According to GGA-PBEsol, thallium-site cadmium (Cd_Tl) (site 2 of 2) in YTl2InBr6 [R3] (1 out of 6) has a substitution energy E_sub of 1.5 eV.

At the r²SCAN level, CaCo2SiGe [I4mm] shows an electronic density of states near the Fermi level (within about 0.4 eV) of 0.442 states/eV per atom.

According to PBEsol+D3(BJ), O substituting for H (12-fold site) in Ba2H3Br [P-3m1] (16.7% O) has a total spin magnetic moment of the cell of 0.952 μ_B and a highest spin magnetic moment among all atomic sites of 0.354 μ_B.

At the DFT-LDA level, the BaPt2Ga2 (100) surface [P4/nmm] (film thickness 8.9 Å) (remark: doubtful: it includes the strain energy of another functional's geometry) shows an E_surf of 1.1 J/m^2.